Tl2CuAsO4 (P2_1, #4), neutral Vac_Tl (4-fold site), periodic cell with 32 atoms; AM05 (remark: doubtful); net μ_spin per cell 0.000 μ_B; maximum local spin moment 0.000 μ_B
CsFeF4 (P4/nmm, #129), Ra_Cs (site 2 of 2), substituted fraction x = 1/4; DFT-r2SCAN (remark: not the ground state); net μ_spin per cell 19 μ_B; maximum local spin moment 4.175 μ_B
Ba4GeBr4 (C2/m), neutral Ge-on-Br antisite (5-fold site), 27-atom cell; TM (remark: doubtful); net μ_spin per cell 0.000 μ_B; maximum local spin moment 0.082 μ_B
Sr5CaO6 (C2/m, #12), P_O (site 2 of 2), substituted fraction x = 1/24; DFT-r2SCAN; net μ_spin per cell 1 μ_B
CoPtF6 (P-31c), neutral Co interstitial, 48-atom cell; r2SCAN+rVV10; net μ_spin per cell 19 μ_B; maximum local spin moment 2.695 μ_B
hexagonal GdInO3, Pb_In, substituted fraction x = 1/6; DFT-r2SCAN (remark: doubtful: the cell isn't fully relaxed); net μ_spin per cell 42.97 μ_B; maximum local spin moment 6.930 μ_B
CuCNS (P63mc), V substituting for Cu, 1 in 8; DFT-r2SCAN; net μ_spin per cell 4.002 μ_B; maximum local spin moment 2.797 μ_B
RbSc5Te8 (C2/m, #12), neutral Vac_Te (site 2 of 4), periodic cell with 28 atoms; vdW-DF (remark: doubtful: the moment doesn't fit the electron count, so bands are partly filled on this k-mesh); net μ_spin per cell 1.495 μ_B; maximum local spin moment 0.290 μ_B
Sr2GdRuO6 (P2_1/c, #14), neutral Sr_Ru, periodic cell with 40 atoms; DFT-PBEsol (remark: not the ground state); net μ_spin per cell 34 μ_B; maximum local spin moment 6.765 μ_B
MgZn6S7 (R3m, #160), As_S (site 7 of 7), substituted fraction x = 1/21; DFT-r2SCAN; net μ_spin per cell 1 μ_B; maximum local spin moment 0.374 μ_B
Ti2Mo2CN3 (P3m1, #156), Sn_Ti (next to 3 C and 3 N), substituted fraction x = 1/8; HISS (remark: doubtful: the cells may differ in a second way, such as a distortion that only some of them made, so their differences needn't come from the stated change); net μ_spin per cell 4.003 μ_B
Li2SiTeO6 (R3, #146), Nb_Te, substituted fraction x = 1/7; DFT-PBEsol; net μ_spin per cell 1 μ_B; maximum local spin moment 0.120 μ_B